Si1 W1 (space group P4/nmm, no. 129), compare: mixture
functional: LDA
LDA equilibrium volume: 13.67 Å3/atom
LDA formation energy: -0.333 eV atom⁻¹

Te4 V1 (space group P4/mcc, no. 124), compare: elements
functional: LDA
LDA equilibrium volume: 26.42 Å3/atom
LDA formation energy: -0.185 eV atom⁻¹
maximum local magnetic moment (LDA): 0.00 μB

Ge1 La1 Mg1 Si1 (space group I41/amd, no. 141), compare: mixture
functional: LDA
LDA equilibrium volume: 20.88 Å3/atom
LDA formation energy: -0.673 eV atom⁻¹

Nb12 Sn3 Ti1 (space group Pmmm, no. 47), compare: mixture
functional: LDA
LDA equilibrium volume: 17.59 Å3/atom
LDA formation energy: -0.176 eV atom⁻¹